Formula	Case	Method	Shortest bond from adsorbate Si to surface C [Å]
SiH3(NMe2) adsorbed on bare TaC(100)	coverage 0.78 per nm², intact	rev-vdW-DF2	1.84